Computed values

Ga2SiS (space group I-42d) by DFT-r2SCAN => number of electrons in occupied 4s states per Ga atom 1.1, occupied Ga 4s band centre relative to the VBM -6.43 eV, number of electrons in occupied 4p states per Ga atom 1.8, number of electrons in occupied 3p states per Si atom 3.0, occupied Si 3p band centre relative to the VBM -2.27 eV, number of electrons in occupied 3p states per S atom 4.5
yttrium rhodium boride (YRhB4) (space group Pbam) by DFT-r2SCAN => number of electrons in occupied 4d states per Y atom 2.0, occupied Y 4d band center relative to the Fermi level -4.41 eV, number of electrons in occupied 4d states per Rh atom 8.0, occupied Rh 4d band center relative to the Fermi level -3.89 eV, number of electrons in occupied 2p states per B atom 2.5, occupied B 2p band center relative to the Fermi level -4.81 eV
La3AlSi2 (space group Pnma) by DFT-r2SCAN => number of electrons in occupied 3p states per Si atom 3.0, occupied Si 3p band center relative to the Fermi level -2.03 eV
TaPd8Zn2 intermetallic (space group C2/m) by DFT-r2SCAN => number of electrons in occupied 5d states per Ta atom 3.6, occupied Ta 5d band center relative to the Fermi level -3.42 eV, number of electrons in occupied 4d states per Pd atom 9.4, occupied Pd 4d band center relative to the Fermi level -3.05 eV, number of electrons in occupied 3d states per Zn atom 10, occupied Zn 3d band center relative to the Fermi level -7.24 eV
Mn4P6N12S (space group I-43m) by DFT-r2SCAN => number of electrons in occupied 3p states per S atom 5.1, occupied S 3p band centre relative to the VBM -2.94 eV
C20H16N2O8 (space group P-1) by r2SCAN+rVV10 => number of electrons in occupied 2p states per C atom 2.6, occupied C 2p band centre relative to the VBM -4.82 eV, number of electrons in occupied 1s states per H atom 0.6, occupied H 1s band centre relative to the VBM -5.85 eV, number of electrons in occupied 2p states per O atom 4.6, occupied O 2p band centre relative to the VBM -3.82 eV
Ge5Te4Se (space group C2/m) by r2SCAN+rVV10 => number of electrons in occupied 4s states per Ge atom 1.9, occupied Ge 4s band centre relative to the VBM -7.75 eV, number of electrons in occupied 4p states per Ge atom 2.1, number of electrons in occupied 5s states per Te atom 1.8, occupied Te 5s band centre relative to the VBM -11.74 eV, number of electrons in occupied 5p states per Te atom 4.1
In3Ga8Sn (space group P3m1) by DFT-r2SCAN => number of electrons in occupied 5s states per In atom 1.3, occupied In 5s band center relative to the Fermi level -3.98 eV, number of electrons in occupied 5p states per In atom 1.5, occupied In 5p band center relative to the Fermi level -4.16 eV, number of electrons in occupied 4s states per Ga atom 1.3, occupied Ga 4s band center relative to the Fermi level -5.29 eV
scandium indium oxide (Sc4In2O9) (space group P-3c1) by DFT-r2SCAN => number of electrons in occupied 3d states per Sc atom 1.2, occupied Sc 3d band centre relative to the VBM -2.18 eV, number of electrons in occupied 5s states per In atom 0.6, occupied In 5s band centre relative to the VBM -4.59 eV, number of electrons in occupied 5p states per In atom 0.7, occupied In 5p band centre relative to the VBM -2.82 eV
YAgIn6 intermetallic (space group Cmmm) by DFT-r2SCAN => number of electrons in occupied 4d states per Y atom 2.3, occupied Y 4d band center relative to the Fermi level -2.23 eV, number of electrons in occupied 4d states per Ag atom 9.8, occupied Ag 4d band center relative to the Fermi level -5.09 eV, number of electrons in occupied 5s states per In atom 1.2, occupied In 5s band center relative to the Fermi level -5.22 eV
Y2MgPd2 intermetallic (space group Immm) by DFT-r2SCAN => number of electrons in occupied 4d states per Y atom 2.1, occupied Y 4d band center relative to the Fermi level -2.12 eV, number of electrons in occupied 4d states per Pd atom 9.3, occupied Pd 4d band center relative to the Fermi level -3.57 eV
titanium cobalt nickel phosphide (Ti4CoNiP2) (space group Pm) by DFT-r2SCAN => number of electrons in occupied 3d states per Ti atom 3.0, occupied Ti 3d band center relative to the Fermi level -1.92 eV, number of electrons in occupied 3d states per Co atom 7.9, occupied Co 3d band center relative to the Fermi level -2.07 eV, number of electrons in occupied 3d states per Ni atom 8.8, occupied Ni 3d band center relative to the Fermi level -2.60 eV
TbGa intermetallic (space group Cmcm) by DFT-r2SCAN => number of electrons in occupied 5d states per Tb atom 2.0, occupied Tb 5d band center relative to the Fermi level -1.55 eV, number of electrons in occupied 4s states per Ga atom 1.1, occupied Ga 4s band center relative to the Fermi level -6.12 eV, number of electrons in occupied 4p states per Ga atom 2.4, occupied Ga 4p band center relative to the Fermi level -1.75 eV
Ca3PdAg3 intermetallic (space group C2/m) by DFT-r2SCAN => number of electrons in occupied 4d states per Pd atom 9.7, occupied Pd 4d band center relative to the Fermi level -2.58 eV, number of electrons in occupied 4d states per Ag atom 9.9, occupied Ag 4d band center relative to the Fermi level -5.04 eV
Y2Cu2Al3 intermetallic (space group C2/m) by DFT-r2SCAN => number of electrons in occupied 4d states per Y atom 2.2, occupied Y 4d band center relative to the Fermi level -1.94 eV, number of electrons in occupied 3d states per Cu atom 9.7, occupied Cu 3d band center relative to the Fermi level -3.66 eV, number of electrons in occupied 3p states per Al atom 2.5, occupied Al 3p band center relative to the Fermi level -2.86 eV
La5MgRe3O16 (space group P-1) by DFT-r2SCAN => number of electrons in occupied 5d states per La atom 1.1, occupied La 5d band centre relative to the VBM -4.96 eV, number of electrons in occupied 4f states per La atom 0.2, occupied La 4f band centre relative to the VBM -3.91 eV, number of electrons in occupied 5d states per Re atom 4.3, occupied Re 5d band centre relative to the VBM -5.41 eV
Mg2Ag2Sn (space group P4/mbm) by DFT-r2SCAN => number of electrons in occupied 4d states per Ag atom 9.9, occupied Ag 4d band center relative to the Fermi level -5.62 eV, number of electrons in occupied 5s states per Sn atom 1.8, occupied Sn 5s band center relative to the Fermi level -7.16 eV, number of electrons in occupied 5p states per Sn atom 3.4, occupied Sn 5p band center relative to the Fermi level -3.02 eV
LiEu2Fe2N3 (space group C2/c) by DFT-r2SCAN => number of electrons in occupied 2p states per N atom 4.2, occupied N 2p band center relative to the Fermi level -4.29 eV
Sc4AgGa3 intermetallic (space group P4/mmm) by DFT-r2SCAN => number of electrons in occupied 4p states per Ga atom 2.6, occupied Ga 4p band center relative to the Fermi level -2.46 eV
indium hafnium fluoride (In2HfF6) (space group C2/m) by r2SCAN+rVV10 => number of electrons in occupied 2p states per F atom 5.5, occupied F 2p band centre relative to the VBM -5.15 eV
C14H22O8P2S2 (space group P-1) by r2SCAN+rVV10 => number of electrons in occupied 2p states per C atom 3.0, occupied C 2p band centre relative to the VBM -4.66 eV, number of electrons in occupied 1s states per H atom 0.6, occupied H 1s band centre relative to the VBM -5.69 eV, number of electrons in occupied 3p states per P atom 1.3, occupied P 3p band centre relative to the VBM -6.35 eV
lanthanum gold germanide (LaAuGe3) (space group Cmcm) by DFT-r2SCAN => number of electrons in occupied 4s states per Ge atom 1.5, occupied Ge 4s band center relative to the Fermi level -8.61 eV, number of electrons in occupied 4p states per Ge atom 2.7, occupied Ge 4p band center relative to the Fermi level -3.69 eV
Pr2Zn5Sn intermetallic (space group Cmcm) by DFT-r2SCAN => number of electrons in occupied 5p states per Sn atom 3.4, occupied Sn 5p band center relative to the Fermi level -2.16 eV
lanthanum gallium phosphide (LaGaP) (space group C2/m) by r2SCAN+rVV10 => number of electrons in occupied 5d states per La atom 2.0, number of electrons in occupied 4f states per La atom 0.2, occupied La 4f band center relative to the Fermi level -1.97 eV, number of electrons in occupied 4s states per Ga atom 1.2, occupied Ga 4s band center relative to the Fermi level -5.82 eV, number of electrons in occupied 4p states per Ga atom 1.8